DFT results

* reaction Rh(Me-amd)(CO)2* + O* → Rh(CO)2* + CH3NC(CH3)(O)NCH3* on Rh(111), Me-amd: N,N'-dimethylacetamidinate: r2SCAN+rVV10//rev-vdW-DF2 (remark: the same calculation in rev-vdW-DF2 missed its lab check; only an estimate, as no saddle converged; the slab's lower magnetic state isn't used) activation energy Ea (reference: reactants adsorbed separately) 1.96 eV
* (2×2)-O_hcp/Ru(0001) at θ_O = 0.25, O atom (bonded to C, and to Ru of the surface) of intact adsorbed tBuCOOH, adsorbate coverage of 0.99 per nm²: RPBE ΔSCF on r2SCAN+rVV10 geometries (remark: not checked against measurements) core-level O 1s binding-energy shift (relative to O bonded to C in gaseous tBuCOOH, after adding the adsorbate-free surface's work function) -0.74 eV
* MgO, F–vacancy defect pair (F_O–V_O), charge +1, atom: O with 6 Mg at 2.08 to 2.14 Å, 3.0 Å from the defect: r2SCAN (remark: leaves out electrons in basins with no nucleus) O Bader charge q (ground state) -1.68 e, Δq_Bader(O) relative to the pristine bulk -0.01 e
* bond-breaking step that turns adsorbed CH3C(CH)CH2 into adsorbed CH2C(CH)CH2 plus hydrogen adatom on Al/Ir-terminated IrAl(110): harmonic transition-state theory on r2SCAN+rVV10//rev-vdW-DF2 (remark: the same calculation in rev-vdW-DF2 missed its lab check on barriers) log10 k_fwd (s⁻¹) at 200 °C 4.7, log10 k_fwd (s⁻¹) at 300 °C 6.0, log10 k_fwd (s⁻¹) at 400 °C 7.0, common logarithm of the rate constant of the back reaction in s⁻¹ per site, at 300 °C and unit coverages 7.3
* OH adsorption on NH2- and H-covered Si(100)-2×1, one NH2 and one H per dimer, all NH2 on the same side of the row, molecular adsorption, coverage 0.85 nm⁻²: RPBE-D3//r2SCAN+rVV10 (remark: not checked against measurements; a bond of the surface opens) adsorption energy E_ads (negative = exothermic) -2.79 eV
* amorphous SiO2 with 4.1 OH per nm², reaction C6H4N3* + H2O → benzotriazole + OH* at a full inhibitor layer of benzotriazole (bound by benzotriazole + OH* → C6H4N3* + H2O; 2.1 per nm²), 1.45 nm² cell, gas at 10 Pa: transition-state theory on optB88-vdW//r2SCAN+rVV10 (remark: r2SCAN+rVV10 missed its lab check on layers' densities and losses; a higher saddle may lie on the way; one patch of a glass that a learned potential made; the slab has a lower form) log10 of the net rate per site in s⁻¹ at 150 °C, ignoring competing reactions 0.1, log10 of the net rate per site in s⁻¹ at 250 °C, ignoring competing reactions 0.2, log10 of the net rate per site in s⁻¹ at 350 °C, ignoring competing reactions 0.3, log10 of the net rate per site in s⁻¹ at 450 °C, ignoring competing reactions 0.3
* 3C-SiC, N–vacancy defect pair (N_C–V_C), lowest-energy state along the hop path: HSE06 (remark: a rival form or path lies close; not checked against measurements) lowest diagonal component of the elastic dipole tensor in its principal axes, for charge state +1 and a Fermi level at the valence band edge (positive if it swells the crystal) -16.1 eV, intermediate principal double-force moment of the defect (elastic dipole, positive = expansive), charge +1, Fermi level at the top of the valence band -14.3 eV, maximum principal elastic dipole, charge +1, EF − E_VBM = 0 (positive for expansion) 7.7 eV
* InGaZnO4 in P2/m, interstitial H next to interstitial O, with its cations ordered, net spin 1 μB at charge +2 and 0 μB at charge +1, in a metastable form at charge +1: DD-r2SCAN (remark: the pair isn't bound at some charges) (2+/1+) thermodynamic transition level above the valence band edge 1.05 eV, (2+/1+) thermodynamic transition level below the conduction band edge 3.03 eV